{"compound": "Ge1 Pb1 Pd5", "space_group": "P4/mmm, tetragonal", "method": "PBEsol+SOC", "theoretical Eg [eV]": 0.00}